Crystal; Symmetry; Theory; Reflectance at 589 nm [%]; Refractive index at 589 nm; Extinction coefficient at 589 nm; Refractive index at 193 nm; Extinction coefficient at 193 nm
Pt-Ag compound PtAg3; Pm-3m, no. 221; TM; 60.44; 1.887; 3.278; 1.172; 1.315
Ga-Sn-Bi compound Ga2SnBi2; I4/mmm, no. 139; MS-PBEl; 84.07; 1.967; 6.371; 0.334; 2.114